| compound | system | method | Ea from the adsorbed reactant [eV] |
|---|---|---|---|
| the reaction Ru(cymene)* → Ru(cyclo[C(CH(CH2)(CH3))CHCHC(CH3)CHCH])* + H* on Ru(10-15) | cymene: p-cymene | RPBE//rev-vdW-DF2 | 0.31 |